Relaxed structures from a DFT study of Hf at the coincidence interface of Cu(111) with Ta-terminated WC-type TaN(0001)

They can include metastable forms and reference structures, such as a clean host or a free molecule. Learned potentials proposed many of the starting structures, and made any amorphous part.

A slab (Cu84HfN27Ta36), relaxed in r2SCAN with the first 30 atoms held:
148
Lattice="7.5849 4.3791 0 -7.5849 4.3791 0 0 0 36.35" pbc="T T F"
N 2.486 1.462 13.709
N -0.051 2.927 13.709
N 5.006 2.927 13.709
N -2.579 4.377 13.709
N 2.478 4.377 13.709
N 7.534 4.377 13.709
N -0.042 5.842 13.709
N 5.014 5.842 13.709
N 2.478 7.306 13.709
Ta -0.865 1.463 15.178
Ta -3.431 2.9 15.178
Ta 1.625 2.899 15.178
Ta -5.961 4.404 15.178
Ta -0.904 4.404 15.178
Ta 4.153 4.404 15.178
Ta -3.393 5.842 15.178
Ta 1.663 5.842 15.178
Ta -0.903 7.279 15.178
Cu -1.906 1.466 17.493
Cu 0.795 1.462 17.453
Cu -5.442 3.501 17.493
Cu -0.385 3.501 17.493
Cu 4.671 3.501 17.493
Cu -2.908 3.8 17.493
Cu 2.148 3.8 17.493
Cu -4.435 5.845 17.493
Cu -1.733 5.841 17.453
Cu 0.622 5.845 17.493
Cu 3.323 5.841 17.453
Cu -0.38 8.179 17.493
Hf 0.8 1.462 4.356
Ta -0.94 1.462 6.529
Ta -3.421 2.918 6.493
Ta 1.663 2.966 6.53
Ta -5.922 4.338 6.53
Ta -0.894 4.389 6.463
Ta 4.164 4.386 6.493
Ta -3.411 5.842 6.463
Ta 1.642 5.842 6.494
Ta -0.895 7.294 6.463
N 2.489 1.462 7.963
N -0.052 2.929 7.963
N 5.01 2.921 7.954
N -2.575 4.383 7.954
N 2.493 4.403 7.982
N 7.533 4.375 7.963
N -0.049 5.841 7.954
N 4.985 5.842 7.982
N 2.493 7.28 7.982
Ta -0.89 1.462 9.391
Ta -3.417 2.924 9.39
Ta 1.638 2.921 9.391
Ta -5.947 4.382 9.391
Ta -0.89 4.381 9.379
Ta 4.168 4.379 9.39
Ta -3.419 5.841 9.38
Ta 1.635 5.841 9.39
Ta -0.89 7.301 9.38
N 2.482 1.462 10.836
N -0.048 2.923 10.836
N 5.01 2.92 10.834
N -2.575 4.383 10.834
N 2.481 4.382 10.837
N 7.537 4.381 10.836
N -0.05 5.841 10.834
N 5.009 5.841 10.837
N 2.481 7.301 10.837
Ta -0.891 1.462 12.284
Ta -3.418 2.923 12.284
Ta 1.638 2.922 12.284
Ta -5.947 4.381 12.284
Ta -0.89 4.382 12.282
Ta 4.167 4.381 12.284
Ta -3.419 5.841 12.282
Ta 1.637 5.841 12.284
Ta -0.89 7.301 12.282
Cu -0.481 0.771 19.571
Cu -4.219 2.916 19.571
Cu -1.731 2.923 19.564
Cu 0.837 2.917 19.571
Cu 3.326 2.923 19.564
Cu -5.548 5.081 19.571
Cu -3.01 5.15 19.571
Cu -0.491 5.081 19.571
Cu 2.047 5.15 19.571
Cu 4.565 5.081 19.571
Cu -1.691 7.296 19.571
Cu 0.797 7.302 19.564
Cu -2.99 2.187 21.637
Cu -0.463 2.2 21.637
Cu 2.067 2.187 21.637
Cu -6.795 4.381 21.637
Cu -4.259 4.383 21.633
Cu -1.739 4.381 21.637
Cu 0.798 4.383 21.633
Cu 3.318 4.38 21.637
Cu 5.854 4.383 21.633
Cu -2.991 6.579 21.637
Cu -0.461 6.566 21.637
Cu 2.066 6.579 21.637
Cu -1.728 1.463 23.701
Cu 0.799 1.463 23.7
Cu -5.522 3.654 23.702
Cu -2.995 3.652 23.702
Cu -0.465 3.654 23.702
Cu 2.062 3.652 23.702
Cu 4.591 3.654 23.702
Cu -4.256 5.842 23.701
Cu -1.729 5.842 23.7
Cu 0.8 5.842 23.701
Cu 3.327 5.842 23.7
Cu -0.466 8.031 23.702
Cu -0.463 0.734 25.766
Cu -4.256 2.924 25.767
Cu -1.727 2.924 25.766
Cu 0.801 2.924 25.767
Cu 3.33 2.924 25.766
Cu -5.52 5.114 25.766
Cu -2.991 5.114 25.766
Cu -0.463 5.114 25.766
Cu 2.066 5.114 25.766
Cu 4.593 5.114 25.766
Cu -1.727 7.303 25.767
Cu 0.801 7.303 25.766
Cu -2.988 2.196 27.826
Cu -0.459 2.196 27.826
Cu 2.069 2.196 27.826
Cu -6.78 4.385 27.825
Cu -4.252 4.386 27.825
Cu -1.723 4.385 27.825
Cu 0.805 4.386 27.825
Cu 3.333 4.385 27.825
Cu 5.861 4.386 27.825
Cu -2.987 6.575 27.826
Cu -0.459 6.575 27.826
Cu 2.07 6.575 27.826
Cu -1.724 1.466 29.866
Cu 0.805 1.466 29.867
Cu -5.516 3.655 29.866
Cu -2.988 3.655 29.866
Cu -0.459 3.655 29.866
Cu 2.068 3.655 29.866
Cu 4.597 3.655 29.866
Cu -4.252 5.845 29.866
Cu -1.724 5.845 29.867
Cu 0.805 5.845 29.866
Cu 3.333 5.845 29.867
Cu -0.46 8.035 29.866

A slab (Cu83HfN27Ta36), relaxed in r2SCAN with the first 30 atoms held:
147
Lattice="7.5849 4.3791 0 -7.5849 4.3791 0 0 0 36.35" pbc="T T F"
N 2.486 1.462 13.709
N -0.051 2.927 13.709
N 5.006 2.927 13.709
N -2.579 4.377 13.709
N 2.478 4.377 13.709
N 7.534 4.377 13.709
N -0.042 5.842 13.709
N 5.014 5.842 13.709
N 2.478 7.306 13.709
Ta -0.865 1.463 15.178
Ta -3.431 2.9 15.178
Ta 1.625 2.899 15.178
Ta -5.961 4.404 15.178
Ta -0.904 4.404 15.178
Ta 4.153 4.404 15.178
Ta -3.393 5.842 15.178
Ta 1.663 5.842 15.178
Ta -0.903 7.279 15.178
Cu -1.906 1.466 17.493
Cu 0.795 1.462 17.453
Cu -5.442 3.501 17.493
Cu -0.385 3.501 17.493
Cu 4.671 3.501 17.493
Cu -2.908 3.8 17.493
Cu 2.148 3.8 17.493
Cu -4.435 5.845 17.493
Cu -1.733 5.841 17.453
Cu 0.622 5.845 17.493
Cu 3.323 5.841 17.453
Cu -0.38 8.179 17.493
Ta -0.891 1.462 6.5
Ta -3.419 2.922 6.5
Ta 1.638 2.922 6.5
Ta -5.947 4.382 6.5
Ta -0.89 4.382 6.5
Ta 4.166 4.382 6.5
Ta -3.419 5.841 6.5
Ta 1.638 5.841 6.5
Ta -0.89 7.301 6.5
N 2.481 1.462 7.971
N -0.048 2.922 7.971
N 5.009 2.922 7.971
N -2.576 4.382 7.971
N 2.481 4.382 7.971
N 7.537 4.382 7.971
N -0.048 5.841 7.971
N 5.009 5.842 7.971
N 2.48 7.301 7.971
Ta -0.891 1.462 9.386
Ta -3.419 2.922 9.386
Ta 1.638 2.922 9.386
Ta -5.947 4.382 9.386
Ta -0.89 4.382 9.386
Ta 4.166 4.381 9.386
Ta -3.419 5.841 9.386
Ta 1.638 5.841 9.386
Ta -0.89 7.301 9.386
N 2.481 1.462 10.837
N -0.048 2.922 10.837
N 5.009 2.922 10.837
N -2.576 4.381 10.837
N 2.48 4.381 10.837
N 7.537 4.381 10.837
N -0.047 5.841 10.837
N 5.009 5.841 10.837
N 2.48 7.301 10.837
Ta -0.891 1.462 12.284
Ta -3.418 2.922 12.284
Ta 1.638 2.922 12.284
Ta -5.947 4.381 12.284
Ta -0.89 4.381 12.284
Ta 4.167 4.381 12.284
Ta -3.419 5.841 12.284
Ta 1.637 5.841 12.284
Ta -0.89 7.301 12.284
Cu -0.478 0.772 19.571
Cu -4.219 2.918 19.572
Cu -1.731 2.925 19.562
Cu 0.84 2.918 19.57
Cu 3.328 2.922 19.562
Cu -5.548 5.083 19.573
Cu -0.492 5.082 19.571
Cu 4.566 5.084 19.571
Cu -3.008 5.151 19.572
Cu 2.048 5.153 19.57
Cu -1.691 7.296 19.571
Cu 0.8 7.305 19.562
Cu -2.988 2.189 21.637
Cu -0.465 2.205 21.63
Cu 2.069 2.189 21.637
Cu -6.793 4.384 21.64
Cu -4.257 4.386 21.63
Cu -1.738 4.383 21.639
Cu 0.799 4.385 21.63
Cu 3.319 4.378 21.631
Cu 5.855 4.386 21.631
Cu -2.99 6.581 21.638
Cu -0.455 6.571 21.631
Cu 2.068 6.582 21.639
Cu -1.726 1.47 23.702
Cu 0.795 1.474 23.689
Cu -5.515 3.66 23.704
Cu -2.992 3.658 23.702
Cu -0.465 3.662 23.703
Cu 2.067 3.653 23.703
Cu 4.597 3.654 23.703
Cu -4.252 5.845 23.701
Cu 0.81 5.85 23.702
Cu 3.333 5.836 23.689
Cu -1.714 5.853 23.687
Cu -0.458 8.039 23.703
Cu -0.469 0.748 25.762
Cu -4.252 2.909 25.762
Cu -1.733 2.934 25.778
Cu 0.792 2.932 25.762
Cu 3.333 2.917 25.778
Cu -5.533 5.128 25.761
Cu -2.97 5.129 25.76
Cu -0.45 5.126 25.763
Cu 2.071 5.106 25.762
Cu 4.593 5.106 25.762
Cu -1.712 7.312 25.764
Cu 0.813 7.313 25.781
Cu -2.936 2.145 27.848
Cu -0.445 2.195 27.84
Cu 2.047 2.272 27.847
Cu -6.85 4.377 27.848
Cu -1.648 4.379 27.848
Cu 0.808 4.392 27.826
Cu 3.337 4.404 27.84
Cu 5.865 4.391 27.826
Cu 2.024 6.524 27.849
Cu -2.958 6.649 27.849
Cu -0.467 6.574 27.842
Hf -4.249 4.391 28.054
Cu -1.689 1.459 29.897
Cu 0.845 1.452 29.885
Cu -0.428 3.641 29.898
Cu 2.078 3.694 29.897
Cu 4.598 3.694 29.898
Cu -1.752 5.831 29.887
Cu 0.778 5.837 29.9
Cu 3.338 5.891 29.886
Cu -0.482 8.02 29.899
Cu -5.558 3.634 30.161
Cu -2.937 3.634 30.159
Cu -4.248 5.905 30.16

A slab (Cu83HfN27Ta36), relaxed in r2SCAN with the first 30 atoms held:
147
Lattice="7.5849 4.3791 0 -7.5849 4.3791 0 0 0 36.35" pbc="T T F"
N 2.486 1.462 13.709
N -0.051 2.927 13.709
N 5.006 2.927 13.709
N -2.579 4.377 13.709
N 2.478 4.377 13.709
N 7.534 4.377 13.709
N -0.042 5.842 13.709
N 5.014 5.842 13.709
N 2.478 7.306 13.709
Ta -0.865 1.463 15.178
Ta -3.431 2.9 15.178
Ta 1.625 2.899 15.178
Ta -5.961 4.404 15.178
Ta -0.904 4.404 15.178
Ta 4.153 4.404 15.178
Ta -3.393 5.842 15.178
Ta 1.663 5.842 15.178
Ta -0.903 7.279 15.178
Cu -1.906 1.466 17.493
Cu 0.795 1.462 17.453
Cu -5.442 3.501 17.493
Cu -0.385 3.501 17.493
Cu 4.671 3.501 17.493
Cu -2.908 3.8 17.493
Cu 2.148 3.8 17.493
Cu -4.435 5.845 17.493
Cu -1.733 5.841 17.453
Cu 0.622 5.845 17.493
Cu 3.323 5.841 17.453
Cu -0.38 8.179 17.493
Hf 3.318 2.932 4.356
Ta -0.893 1.466 6.494
Ta -3.414 2.922 6.493
Ta 1.587 2.922 6.53
Ta -5.952 4.375 6.463
Ta -0.893 4.378 6.493
Ta 4.191 4.426 6.531
Ta -3.394 5.799 6.528
Ta 1.634 5.848 6.462
Ta -0.882 7.302 6.463
N -2.564 1.484 7.983
N 2.477 1.455 7.963
N -0.073 2.922 7.983
N 5.017 2.922 7.963
N -2.564 4.361 7.982
N 2.476 4.389 7.963
N 7.538 4.38 7.954
N -0.047 5.843 7.954
N 2.479 7.301 7.954
Ta -0.889 1.46 9.391
Ta -3.422 2.922 9.39
Ta 1.638 2.922 9.391
Ta -5.947 4.382 9.38
Ta -0.889 4.384 9.39
Ta 4.166 4.381 9.391
Ta -3.419 5.842 9.391
Ta 1.638 5.841 9.379
Ta -0.89 7.301 9.38
N 2.48 1.461 10.836
N -0.048 2.922 10.838
N 5.01 2.922 10.836
N -2.576 4.381 10.837
N 2.48 4.382 10.836
N 7.538 4.379 10.834
N -0.046 5.844 10.834
N 5.009 5.842 10.837
N 2.478 7.301 10.834
Ta -0.891 1.462 12.284
Ta -3.419 2.922 12.284
Ta 1.638 2.922 12.284
Ta -5.947 4.381 12.282
Ta -0.89 4.382 12.284
Ta 4.167 4.381 12.284
Ta -3.419 5.841 12.284
Ta 1.637 5.842 12.282
Ta -0.89 7.301 12.282
Cu -0.484 0.77 19.57
Cu -4.222 2.916 19.57
Cu -1.733 2.922 19.563
Cu 0.835 2.916 19.572
Cu 3.324 2.922 19.564
Cu -5.549 5.081 19.572
Cu -3.011 5.149 19.57
Cu -0.493 5.081 19.572
Cu 2.045 5.149 19.571
Cu 4.563 5.081 19.572
Cu -1.693 7.295 19.57
Cu 0.795 7.302 19.563
Cu -2.994 2.186 21.636
Cu -0.466 2.2 21.637
Cu 2.064 2.187 21.64
Cu -6.799 4.381 21.637
Cu -4.261 4.385 21.633
Cu -1.741 4.379 21.637
Cu 0.796 4.383 21.635
Cu 3.314 4.38 21.64
Cu 5.851 4.382 21.632
Cu -2.993 6.579 21.637
Cu -0.463 6.565 21.637
Cu 2.063 6.579 21.637
Cu -1.735 1.46 23.698
Cu 0.794 1.464 23.702
Cu -5.525 3.657 23.699
Cu -2.998 3.651 23.7
Cu -0.468 3.652 23.704
Cu 2.058 3.651 23.709
Cu 4.586 3.652 23.704
Cu -4.259 5.843 23.703
Cu -1.73 5.84 23.696
Cu 0.799 5.842 23.703
Cu 3.322 5.841 23.702
Cu -0.47 8.031 23.7
Cu -0.47 0.735 25.762
Cu -4.262 2.927 25.762
Cu -1.731 2.92 25.762
Cu 0.8 2.926 25.777
Cu 3.324 2.925 25.776
Cu -5.523 5.122 25.766
Cu -2.991 5.115 25.762
Cu -0.459 5.11 25.766
Cu 2.062 5.111 25.777
Cu 4.584 5.11 25.767
Cu -1.73 7.299 25.762
Cu 0.801 7.305 25.762
Cu -2.994 2.192 27.812
Cu -0.456 2.199 27.823
Cu -6.784 4.386 27.812
Cu -4.26 4.387 27.811
Cu -1.726 4.385 27.812
Cu 5.853 4.386 27.811
Cu -3.002 6.578 27.823
Cu -0.465 6.571 27.812
Cu 2.063 6.564 27.823
Cu 2.064 2.219 27.862
Cu 0.82 4.373 27.861
Cu 3.308 4.373 27.86
Cu 0.785 1.444 29.834
Cu -0.491 3.653 29.833
Cu 4.615 3.652 29.833
Cu -4.245 5.824 29.834
Cu 0.787 5.866 29.834
Cu 3.337 5.865 29.833
Cu -1.733 1.463 29.86
Cu -5.522 3.658 29.861
Cu -2.995 3.654 29.867
Cu -1.728 5.842 29.862
Cu -0.466 8.034 29.867

A slab (Cu83HfN27Ta36), relaxed in r2SCAN with the first 30 atoms held:
147
Lattice="7.5849 4.3791 0 -7.5849 4.3791 0 0 0 36.35" pbc="T T F"
N 2.486 1.462 13.709
N -0.051 2.927 13.709
N 5.006 2.927 13.709
N -2.579 4.377 13.709
N 2.478 4.377 13.709
N 7.534 4.377 13.709
N -0.042 5.842 13.709
N 5.014 5.842 13.709
N 2.478 7.306 13.709
Ta -0.865 1.463 15.178
Ta -3.431 2.9 15.178
Ta 1.625 2.899 15.178
Ta -5.961 4.404 15.178
Ta -0.904 4.404 15.178
Ta 4.153 4.404 15.178
Ta -3.393 5.842 15.178
Ta 1.663 5.842 15.178
Ta -0.903 7.279 15.178
Cu -1.906 1.466 17.493
Cu 0.795 1.462 17.453
Cu -5.442 3.501 17.493
Cu -0.385 3.501 17.493
Cu 4.671 3.501 17.493
Cu -2.908 3.8 17.493
Cu 2.148 3.8 17.493
Cu -4.435 5.845 17.493
Cu -1.733 5.841 17.453
Cu 0.622 5.845 17.493
Cu 3.323 5.841 17.453
Cu -0.38 8.179 17.493
Ta -0.891 1.462 6.5
Ta -3.419 2.922 6.5
Ta 1.638 2.922 6.5
Ta -5.947 4.382 6.5
Ta -0.891 4.382 6.5
Ta 4.166 4.382 6.5
Ta -3.419 5.841 6.5
Ta 1.638 5.841 6.5
Ta -0.891 7.301 6.5
N 2.48 1.462 7.971
N -0.048 2.922 7.971
N 5.009 2.922 7.971
N -2.576 4.382 7.971
N 2.48 4.382 7.971
N 7.537 4.382 7.971
N -0.048 5.841 7.971
N 5.009 5.841 7.971
N 2.48 7.301 7.971
Ta -0.891 1.462 9.386
Ta -3.419 2.922 9.386
Ta 1.638 2.922 9.386
Ta -5.947 4.382 9.386
Ta -0.891 4.382 9.386
Ta 4.166 4.382 9.386
Ta -3.419 5.841 9.386
Ta 1.638 5.841 9.386
Ta -0.89 7.301 9.386
N 2.481 1.462 10.837
N -0.048 2.922 10.837
N 5.009 2.922 10.837
N -2.576 4.381 10.837
N 2.48 4.381 10.837
N 7.537 4.381 10.837
N -0.048 5.841 10.837
N 5.009 5.841 10.837
N 2.48 7.301 10.837
Ta -0.891 1.462 12.284
Ta -3.419 2.922 12.284
Ta 1.638 2.922 12.284
Ta -5.947 4.381 12.284
Ta -0.89 4.381 12.284
Ta 4.166 4.381 12.284
Ta -3.419 5.841 12.284
Ta 1.638 5.841 12.284
Ta -0.89 7.301 12.284
Cu -0.483 0.771 19.571
Cu -4.22 2.918 19.571
Cu -1.732 2.922 19.564
Cu 0.837 2.917 19.57
Cu 3.325 2.923 19.562
Cu -5.548 5.083 19.571
Cu -0.491 5.081 19.572
Cu 2.047 5.15 19.57
Cu 4.563 5.08 19.571
Cu -3.008 5.15 19.571
Cu -1.691 7.295 19.571
Cu 0.799 7.303 19.564
Cu -2.991 2.186 21.636
Cu -0.461 2.201 21.636
Cu 2.068 2.19 21.639
Cu -6.794 4.384 21.636
Cu -4.258 4.386 21.631
Cu -1.736 4.38 21.636
Cu 0.8 4.383 21.634
Cu 3.317 4.38 21.639
Cu 5.853 4.383 21.631
Cu -2.991 6.581 21.636
Cu -0.459 6.565 21.636
Cu 2.067 6.578 21.636
Cu -1.724 1.465 23.695
Cu 0.803 1.465 23.702
Cu -5.519 3.654 23.696
Cu -2.993 3.653 23.696
Cu -0.461 3.656 23.704
Cu 2.064 3.653 23.71
Cu 4.592 3.656 23.704
Cu -4.255 5.844 23.702
Cu -1.728 5.844 23.694
Cu 0.803 5.842 23.702
Cu 3.329 5.842 23.702
Cu -0.464 8.032 23.696
Cu -0.459 0.737 25.76
Cu -4.254 2.92 25.762
Cu -1.723 2.925 25.76
Cu 0.803 2.925 25.772
Cu 3.33 2.924 25.773
Cu -5.518 5.112 25.768
Cu -2.992 5.115 25.761
Cu -0.463 5.116 25.768
Cu 2.066 5.113 25.773
Cu 4.596 5.115 25.767
Cu -1.73 7.305 25.762
Cu 0.803 7.301 25.761
Cu -2.974 2.2 27.82
Cu -0.452 2.199 27.825
Cu -6.777 4.372 27.82
Cu -4.255 4.374 27.818
Cu -1.733 4.394 27.82
Cu 5.872 4.394 27.819
Cu -2.993 6.578 27.825
Cu -0.471 6.578 27.82
Cu 2.07 6.568 27.825
Cu 2.07 2.202 27.855
Cu 0.812 4.382 27.854
Cu 3.329 4.382 27.855
Cu 0.767 1.407 29.885
Cu -1.725 1.464 29.892
Cu -5.515 3.658 29.892
Cu -2.987 3.655 29.886
Cu -0.528 3.651 29.884
Cu 4.669 3.651 29.884
Cu -4.212 5.785 29.884
Cu -1.72 5.843 29.894
Cu 0.774 5.907 29.884
Cu 3.366 5.907 29.885
Cu -0.459 8.034 29.886
Hf 2.07 3.654 30.207

A slab (Cu84HfN27Ta36, net moment 0.8 μB), relaxed in r2SCAN with the first 30 atoms held:
148
Lattice="7.5849 4.3791 0 -7.5849 4.3791 0 0 0 36.35" pbc="T T F"
N 2.486 1.462 13.709
N -0.051 2.927 13.709
N 5.006 2.927 13.709
N -2.579 4.377 13.709
N 2.478 4.377 13.709
N 7.534 4.377 13.709
N -0.042 5.842 13.709
N 5.014 5.842 13.709
N 2.478 7.306 13.709
Ta -0.865 1.463 15.178
Ta -3.431 2.9 15.178
Ta 1.625 2.899 15.178
Ta -5.961 4.404 15.178
Ta -0.904 4.404 15.178
Ta 4.153 4.404 15.178
Ta -3.393 5.842 15.178
Ta 1.663 5.842 15.178
Ta -0.903 7.279 15.178
Cu -1.906 1.466 17.493
Cu 0.795 1.462 17.453
Cu -5.442 3.501 17.493
Cu -0.385 3.501 17.493
Cu 4.671 3.501 17.493
Cu -2.908 3.8 17.493
Cu 2.148 3.8 17.493
Cu -4.435 5.845 17.493
Cu -1.733 5.841 17.453
Cu 0.622 5.845 17.493
Cu 3.323 5.841 17.453
Cu -0.38 8.179 17.493
Hf 0.795 1.463 4.349
Ta -0.931 1.462 6.518
Ta -3.42 2.919 6.499
Ta 1.658 2.957 6.518
Ta -5.927 4.347 6.518
Ta -0.896 4.391 6.468
Ta 4.164 4.385 6.499
Ta -3.409 5.842 6.468
Ta 1.641 5.842 6.499
Ta -0.896 7.293 6.468
N 2.485 1.462 7.961
N -0.05 2.926 7.961
N 5.009 2.922 7.957
N -2.576 4.382 7.957
N 2.493 4.403 7.984
N 7.535 4.378 7.961
N -0.048 5.842 7.957
N 4.984 5.842 7.984
N 2.493 7.28 7.984
Ta -0.891 1.462 9.39
Ta -3.418 2.924 9.391
Ta 1.638 2.922 9.39
Ta -5.947 4.382 9.39
Ta -0.89 4.381 9.38
Ta 4.167 4.38 9.391
Ta -3.42 5.841 9.38
Ta 1.636 5.841 9.391
Ta -0.89 7.302 9.38
N 2.482 1.462 10.836
N -0.048 2.923 10.836
N 5.01 2.92 10.836
N -2.575 4.383 10.836
N 2.481 4.382 10.839
N 7.537 4.381 10.836
N -0.05 5.841 10.836
N 5.009 5.841 10.839
N 2.48 7.301 10.839
Ta -0.891 1.462 12.284
Ta -3.418 2.923 12.285
Ta 1.638 2.922 12.284
Ta -5.947 4.381 12.284
Ta -0.89 4.382 12.282
Ta 4.167 4.381 12.285
Ta -3.419 5.841 12.282
Ta 1.637 5.841 12.285
Ta -0.891 7.301 12.282
Cu -0.476 0.77 19.571
Cu -4.214 2.915 19.57
Cu -1.726 2.922 19.564
Cu 0.842 2.915 19.57
Cu 3.331 2.922 19.564
Cu -5.543 5.08 19.572
Cu -3.004 5.149 19.571
Cu -0.486 5.08 19.572
Cu 2.052 5.149 19.571
Cu 4.571 5.08 19.572
Cu -1.686 7.295 19.57
Cu 0.802 7.301 19.564
Cu -2.98 2.185 21.637
Cu -0.453 2.198 21.637
Cu 2.076 2.185 21.637
Cu -6.786 4.379 21.638
Cu -4.25 4.382 21.633
Cu -1.729 4.379 21.638
Cu 0.807 4.382 21.633
Cu 3.327 4.379 21.638
Cu 5.864 4.382 21.633
Cu -2.982 6.578 21.637
Cu -0.452 6.564 21.637
Cu 2.075 6.578 21.637
Cu -1.715 1.461 23.701
Cu 0.812 1.461 23.7
Cu -2.982 3.65 23.702
Cu 2.075 3.65 23.702
Cu -5.509 3.652 23.702
Cu -0.452 3.652 23.702
Cu 4.604 3.652 23.702
Cu -4.243 5.84 23.701
Cu -1.716 5.84 23.7
Cu 0.813 5.84 23.701
Cu 3.34 5.84 23.7
Cu -0.454 8.029 23.702
Cu -0.447 0.732 25.766
Cu -4.24 2.922 25.767
Cu -1.712 2.921 25.766
Cu 0.816 2.922 25.767
Cu 3.345 2.921 25.766
Cu -5.504 5.111 25.767
Cu -2.976 5.111 25.766
Cu -0.448 5.111 25.767
Cu 2.081 5.111 25.766
Cu 4.609 5.111 25.767
Cu -1.712 7.301 25.767
Cu 0.817 7.3 25.766
Cu -2.97 2.194 27.826
Cu -0.442 2.193 27.826
Cu 2.086 2.194 27.826
Cu -6.763 4.383 27.826
Cu -4.235 4.384 27.825
Cu -1.706 4.383 27.826
Cu 0.822 4.384 27.825
Cu 3.35 4.383 27.826
Cu 5.879 4.384 27.825
Cu -2.97 6.572 27.826
Cu -0.442 6.573 27.826
Cu 2.087 6.572 27.826
Cu -1.706 1.463 29.867
Cu 0.823 1.463 29.868
Cu -5.498 3.653 29.867
Cu -2.971 3.653 29.867
Cu -0.442 3.653 29.867
Cu 2.086 3.653 29.867
Cu 4.615 3.653 29.867
Cu -4.234 5.842 29.867
Cu -1.706 5.842 29.868
Cu 0.822 5.842 29.867
Cu 3.351 5.842 29.868
Cu -0.442 8.032 29.867
